DFT results

compound & space group & case & functional & result \\
\hline
LaRh6Se8 & R-3 & neutral Se-on-Rh antisite, 30-atom cell & HSE12s & density of electronic states g(E) within roughly 0.4 eV on either side of the Fermi level 0.220 states/eV per atom \\
zinc-blende InP & #216 & lutetium incorporated on the indium sublattice (Lu_In), substituted fraction x = 1/16 & r2SCAN & ΔE_sub -1.43 eV \\